DFT results

Within HSE06+rVV10 on r2SCAN+rVV10 geometries, single Mg atom on freestanding 1T-SnS2 monolayer with two S vacancies at nearest sites on opposite faces (remark: not checked against measurements; may not be converged) is found to have an activation energy for penetration of the sheet from its lowest-energy site of 2.90 eV.
the gas-phase reaction Hf(CH3)2Cp2 + SiF(OSiH3)3 → Hf(CH3)Cp2F + Si(CH3)(OSiH3)3 (second reactant: a molecular model of a fluoride; surface modeled: silica) was studied in transition-state theory with Eckart tunneling on ωB97M-V//ωB97X-D3(BJ) (remark: not checked against measurements), where its log10 of the bimolecular rate constant in cm³/(molecule·s) at 100 °C (high-pressure limit) equals -28.5, its log10 of the bimolecular rate constant in cm³/(molecule·s) at 200 °C (high-pressure limit) equals -26.1, its log10 of the bimolecular rate constant in cm³/(molecule·s) at 300 °C (high-pressure limit) equals -24.6 and its log10 of the bimolecular rate constant in cm³/(molecule·s) at 400 °C (high-pressure limit) equals -23.4.
An O atom (bonded to 4 In; 2.99 Å from the defect) at interstitial H (charge +1; as a hydroxyl; nearest metals In at 2.6 Å, In at 2.6 Å, In at 2.9 Å, In at 3.0 Å and In at 3.2 Å) in In2O3 in the amorphous phase was studied in LAK on r2SCAN geometries (remark: such values missed their lab check; a learned potential made the glass), where its C_Q (e²qQ/h) of ¹⁷O equals 2.33 MHz.
Within transition-state theory on ωB97M-V//PBE0-D3(BJ), the gas-phase reaction GeCl3(OEt) → GeHCl3 + MeCHO (remark: not checked against measurements) is found to have a common logarithm of the unimolecular rate coefficient in the high-pressure limit (s⁻¹), 200 °C of -16.8, a common logarithm of the unimolecular rate coefficient in the high-pressure limit (s⁻¹), 300 °C of -11.5 and a common logarithm of the unimolecular rate coefficient in the high-pressure limit (s⁻¹), 400 °C of -7.7.
An O atom (neighbours Ga at 1.85 Å (which has 4 O), Ga at 1.86 Å (4 O), In at 2.13 Å (4 O); 2.95 Å from the defect) at an O vacancy (charge 0; the missing O was bonded to 3 In and 1 Ga; nearest metals In at 1.5 Å, In at 2.1 Å, Ga at 2.5 Å, In at 2.8 Å and Ga at 3.5 Å) in amorphous InGaZnO4 was studied in HSE06 on r2SCAN geometries (remark: such values missed their lab check; a learned potential made the glass), where its C_Q (e²qQ/h) of ¹⁷O equals 6.64 MHz and its electric field gradient asymmetry parameter equals 0.39.
Within rev-vdW-DF2, HNEtMe adsorbed on bare Cu(111) (coverage 1.14 × 10¹⁴ cm⁻², molecular state) is found to have a shortest bond from adsorbate N to surface Cu of 2.16 Å.
Within CCSD(T)//ωB97X-D3(BJ), dissociative electron attachment to gas-phase CrOF3 yielding CrOF2⁻ + F (remark: not checked against measurements; some of this molecule's thresholds have a large triples correction) is found to have a 0 K thermochemical limit for the reaction of 1.45 eV.
The reaction Mo(NtBu)2(NMe2)2 → Mo(NtBu)2(NMe2)* + NMe2* (Mo(NtBu)2(NMe2)2 = bis(tert-butylimido)bis(dimethylamido)molybdenum) at a full inhibitor layer of pyridine (bound by pyridine → C5H4N* + ½ H2; 4.7 per nm²) on clean W(110) (1.48 nm² surface unit cell, gas-phase pressure of 10 Pa) was studied in transition-state theory on optB88-vdW//r2SCAN+rVV10 (remark: not checked against measurements; a structure isn't fully relaxed; from a constrained structure, not a true saddle; with estimated vibrations), where its common logarithm of the forward reaction rate coefficient (per second, from the adsorbed state) at 250 °C equals -62.9.
Within PBE0-D3(BJ)/SMD//B3LYP-D4 with no outer waters, the aqueous conversion of [Y(HO2)3(H2O)3] (roughly capped square antiprismatic, singlet, ligand bound by 3 O and 3 OH, protonated at coordinated O ×3) to [Y(HO2)3(H2O)3] (dodecahedral, singlet, ligand bound by 3 O and 2 OH, protonated at O and coordinated O ×2) (ligand, in any protonation state: peroxide) (remark: not checked against measurements) is found to have a standard Gibbs energy change at 25 °C of 10.8 kJ mol⁻¹.
Within ωB97M-V/SMD//B3LYP-D4, the SiON wet-etch step in which OH⁻ cleaves the Si-N bond of the model cluster Si(OSiH3)3-NHSiH3 in water (3 extra explicit H2O, [etchant] = 1 M, associative pathway) (remark: this method missed its lab check) is found to have a ΔG of the reactant complex vs. separated reactants (25 °C) of 33.2 kJ mol⁻¹, a G_rel of the 1st TS (forming Si–O bond, 25 °C, zero at separated reactants) of 39.9 kJ mol⁻¹, a ΔG for forming the first intermediate, an adduct, from the separate reactants at 25 °C of -2.8 kJ mol⁻¹, a free energy of the hydrogen-transfer transition state TS2 with respect to the isolated reactants at 25 °C of 37.1 kJ mol⁻¹, a ΔG of the second intermediate vs. separated reactants (adduct, 25 °C) of 25.5 kJ mol⁻¹ and a Gibbs energy ΔG of the post-reactive complex relative to the reactants at infinite separation (25 °C) of -37.0 kJ mol⁻¹.
single Ni atom on freestanding 1H-MoS2 monolayer with two adjacent S vacancies in the top S layer (as adsorbed, incident from above) was studied in r2SCAN+rVV10 (remark: this method missed its lab check), where its signed height from the midplane of the layer, positive above equals 1.69 Å.
Within r2SCAN, AlN (wurtzite), In content 8.33% of cation sites ((0001) film, biaxial strain ε = +1%, one quasi-random cation arrangement in an Al44In4N48 cell) (remark: not checked against measurements) is found to have a clamped static relative permittivity perpendicular to the c axis of 8.29 and a κ_33 (static, fixed strain) of 9.68.
Within B2GP-PLYP-D3(BJ)//ωB97X-D3(BJ), the gas-phase ion-pair formation e⁻ + AlMe3(NMe3) → AlMe3⁻ + NMe3⁺ + e⁻ (remark: not checked against measurements) is found to have a 0 K thermochemical limit for the reaction of 9.01 eV.
Within r2SCAN+rVV10, the reaction O-H* + VO(OiPr)3 → O-VO(OiPr)2* + iPrOH (first ligand exchange) on α-cristobalite SiO2(101) with 4.9 single Si-OH groups per nm² (1.63 nm² supercell) (remark: this method missed its lab check on barriers) is found to have an E_a from the adsorbed state of 0.75 eV, an energy of the transition state above the separated reactants of -0.63 eV, an activation energy of the reverse reaction starting from the adsorbed products of 0.12 eV and a max(E_j − E_i) over all states i and later states j of the reaction path, including the desorbed state of 0.77 eV.
Within optB88-vdW//r2SCAN+rVV10, isopropanol adsorbed on bare Ru(0001) (1.01 nm² cell) (remark: not checked against measurements) is found to have a molecular adsorption energy, E(surface + molecule) − E(surface) − E(molecule) of -0.94 eV.
anatase TiO2:Sb,N (2 Sb replacing Ti, 2 N replacing O, 8-formula-unit cell) (most stable configuration found, fully relaxed cell) was studied in PBEsol (remark: the same calculation in r2SCAN+rVV10 missed its lab check; these methods wrongly put other TiO2 phases below rutile), where its relative phase energy E − E(rutile) equals -6.8 meV per formula unit.
A Ga atom (bonded to 5 O at 1.90 to 2.01 Å) (the higher in coupling of 2 such) in Ga2O3 in the amorphous phase (pristine structure from quench run 4) was studied in r2SCAN with semicore states (remark: such values missed their lab check; a learned potential made the glass), where its ⁷¹Ga NMR quadrupolar coupling parameter C_Q equals 26.8 MHz.
Within ωB97M-V//ωB97X-D3(BJ), the gas-phase ligand exchange Ti(N(CH3)2)3Cp + AlH3 → TiH(N(CH3)2)2Cp + AlH2(N(CH3)2) is found to have an Eckart tunnelling factor κ at 100 °C for the highest TS of 1, an Eckart tunnelling factor κ at 200 °C for the highest TS of 1, an Eckart tunnelling factor κ at 300 °C for the highest TS of 1 and an Eckart tunnelling factor κ at 400 °C for the highest TS of 1.
One He atom in HfAl2O5 glass (min.-energy site, 1 cell, d(center–nearest atom) = 2.37 Å in pristine glass, min. contact d(He···O) = 2.41 Å) was studied in r2SCAN+rVV10 (remark: not checked against measurements; a learned potential made the glass), where its gas insertion energy E_ins (w.r.t. the free gas, negative for binding) equals 0.27 eV and its zero-point energy correction to the solution energy equals 0.06 eV.
Within r2SCAN, an O atom (bonded to 2 In, 1 Ga and 1 Zn; 2.98 Å from the defect) at interstitial H (charge +1; as a hydroxyl; nearest metals In at 2.6 Å, In at 2.7 Å, Ga at 2.9 Å, In at 3.0 Å and Ga at 3.1 Å) in amorphous In-Ga-Zn oxide (In:Ga:Zn = 3:1:2) (remark: not checked against measurements; a learned potential made the glass; without the cell's charged background, about 0.2 eV higher per unit of positive charge; with the core hole its sign may differ) is found to have an initial-state O 1s core-level binding energy shift relative to the O average in the defect-free film of -0.23 eV and an initial-state contribution to the O 1s binding energy shift, referenced to the same atom with no defect present of 0.21 eV.
one S-for-Al substitution 5.8 Å deep in RuAl(100) with Al termination was studied in BEEF-vdW on rescaled rev-vdW-DF2 geometries (remark: the same calculation in rev-vdW-DF2 missed its lab check on pure metals), where its incorporation energy of S in place of Al (vs. gaseous H2S less H2 for S, crystalline Al for the removed atom) equals 1.70 eV.
the gas-phase dissociation AlMe2(AsH3)⁺ → AlMe(AsH3)⁺ + CH3 was studied in ωB97M-V//ωB97X-D3(BJ) (remark: not checked against measurements), where its dissociation energy at 0 K equals 3.64 eV.
Within PBEsol, the band of the O-H stretch of hydrogen-bonded OH bonded to two Hf (one mode per cell) at the reacting site before the step O-H* + ZnEt2 → O-ZnEt* + C2H6 on hydroxylated m-HfO2(-111) with 2.3 terminal and 2.3 bridging OH groups per nm² (1.3 nm² surface cell) (remark: not checked against measurements) is found to have a per-cell infrared absorption intensity for light polarized normal to the surface of 47 km/mol.
Within r2SCAN+rVV10, an O dangling bond (backed by three Hf) with added H near the interface of amorphous HfO2 on monolayer MoS2 (within non-crystalline HfO2, 2.0 Å from interface no. 1) (remark: one site in one model; the carrier is trapped on other atoms nearby; a lower structure may be missing; not checked against measurements) is found to have a binding energy of H relative to a free H atom (positive if bound), charge state 0 before and after binding of 4.55 eV and a binding energy (positive if bound) relative to a free H atom (Fermi level at the VBM of monolayer MoS2) of 4.55 eV.
gaseous AsHBr2⁻ (doublet, anion of: dibromoarsine) was studied in ωB97X-D3(BJ), where its ω_harm (mode 1 of 6, numbered by increasing wavenumber) equals 36 cm^-1, its ω_harm (mode 2 of 6, numbered by increasing wavenumber) equals 94 cm^-1, its ω_harm (mode 3 of 6, numbered by increasing wavenumber) equals 154 cm^-1, its ω_harm (mode 4 of 6, numbered by increasing wavenumber) equals 157 cm^-1, its ω_harm (mode 5 of 6, numbered by increasing wavenumber) equals 826 cm^-1 and its ω_harm (mode 6 of 6, numbered by increasing wavenumber) equals 2278 cm^-1.
Within r2SCAN-D4//ωB97X-D3(BJ), gaseous RhClBr⁺ (triplet, cation of: bromochlororhodium) (remark: a ground state's spin is unsure) is found to have a quintet-state electronic energy with respect to the triplet state of -0.18 eV.
Ge(HO2)2(OH)3⁻ (aq) (trigonal bipyramidal, singlet, ligand bound by 2 O, protonated at O ×2; ligand, in any protonation state: peroxide) was studied in B3LYP-D4/C-PCM with 12 explicit outer waters, where its average Ge–O bond distance to the ligand equals 1.932 Å, its average Ge–OH bond length equals 1.809 Å, its number of solute–outer water hydrogen bonds with the solute as donor equals 5 and its number of hydrogen bonds accepted from outer-sphere water molecules equals 6.
Within r2SCAN, an O atom (bonded to 2 In and 1 Ga; 2.78 Å from the defect) at an O vacancy (charge 0; the missing O was bonded to 4 In; nearest metals In at 1.9 Å, In at 2.1 Å, In at 2.2 Å, Ga at 3.3 Å and In at 3.6 Å) in amorphous oxide of In and Ga in the atomic ratio 1:2 (remark: not checked against measurements; a learned potential made the glass; with the core hole its sign may differ) is found to have an initial-state O 1s core-level binding energy shift relative to the O average in the defect-free film of 0.21 eV and an initial-state contribution to the O 1s binding energy shift, referenced to the same atom with no defect present of 0.23 eV.
A Cu interstitial defect (Cu(i)) in sapphire (Al2O3) (charge +2, spin 1/2, about Ci symmetry, nucleus: Al with 6 O at 1.82 to 2.07 Å, 3.7 Å from the atom with the most spin, mean of 4 alike) was studied in r2SCAN on HSE06 geometries, where its ²⁷Al nuclear quadrupole coupling constant (NQCC) equals 3.01 MHz and its spin density integrated over the atom's Voronoi cell equals 0.002 electrons.
The etch step (*Si)SiCl3 + HCl(g) → *SiH + SiCl4(g) (HCl breaking the last Si-Si back bond; once the site has reacted with 2 HCl) on Si(100)(2×1)-H, one H atop each dimer atom (1.18 nm² supercell) was studied in HSE06-D3(BJ)//r2SCAN+rVV10 (remark: not checked against measurements), where its pre-reaction adsorption energy, negative for a bound state equals -0.20 eV.
Within LAK on r2SCAN geometries, a Ga atom (neighbours O at 1.80, 1.90 and 1.95 Å; nearest metal Ga at 2.87 Å; 4.85 Å from the defect) with the most spin in its sphere at an O vacancy holding one H (charge 0; as H on metal; the missing O was bonded to 2 Ga and 1 Zn; nearest metals Zn at 1.6 Å, Ga at 1.9 Å, Ga at 2.2 Å, Zn at 3.3 Å and Zn at 3.6 Å) in amorphous oxide of Ga and Zn in the atomic ratio 2:1 (remark: not checked against measurements; a learned potential made the glass; the isotropic part lacks core polarization; this form is never the stable one in HSE06) is found to have an isotropic component of the ⁶⁹Ga hyperfine coupling tensor of 1380 MHz, a principal ⁶⁹Ga hyperfine coupling constant of smallest magnitude of 1312 MHz, a gallium-69 principal hyperfine parameter A of intermediate magnitude of 1316 MHz and a principal ⁶⁹Ga HFCC (largest in magnitude) of 1513 MHz.
Within r2SCAN+rVV10, polar orthorhombic (Pca21) HfO2 with Ca on 3.12% of the cation sites and compensating vacancies on 1.56% of the O sites ((111) film, biaxial strain ε = +2%, one quasi-random cation arrangement in a Hf31CaO63 cell) is found to have a cell volume normalized per cation site of 34.04 Å^3, an average anion off-centring along the polar direction, relative to the fluorite sites of 0.256 Å and a mean of the two in-plane normal stresses (positive in tension) of 6.7 GPa.